La2ZrRh4Sb3 in P-4m2 by r2SCAN meta-GGA -> average Bader charge of La 1.54 e, average Bader charge of Zr 1.42 e, average Bader charge of Rh -0.99 e, average Bader charge of Sb -0.19 e
GeSiTi in No. 43 by r2SCAN meta-GGA -> average Bader charge of Ti 1.27 e, average Bader charge of Ge -0.67 e, average Bader charge of Si -0.59 e
Te8Ti3V in No. 166 by r2SCAN+rVV10 -> average Bader charge of Ti 1.48 e, average Bader charge of V 1.15 e, average Bader charge of Te -0.70 e
AsGaO4 in No. 109 by r2SCAN meta-GGA -> average Bader charge of Ga 2.08 e, average Bader charge of As 2.87 e, average Bader charge of O -1.24 e
AsBr6CdTl in No. 149 by r2SCAN+rVV10 -> average Bader charge of Tl 0.72 e, average Bader charge of Cd 1.09 e, average Bader charge of As 1.07 e, average Bader charge of Br -0.48 e
Ac6CrS14Si2 in No. 1 by r2SCAN+rVV10 -> average Bader charge of Cr 1.18 e, average Bader charge of Ac 2.10 e, average Bader charge of Si 2.71 e, average Bader charge of S -1.37 e
LaPt3S4 in No. 223 by r2SCAN meta-GGA -> average Bader charge of La 1.91 e, average Bader charge of Pt 0.18 e, average Bader charge of S -0.61 e
Br3H2K3 in No. 12 by r2SCAN+rVV10 -> average Bader charge of K 0.84 e, average Bader charge of H -0.01 e, average Bader charge of Br -0.84 e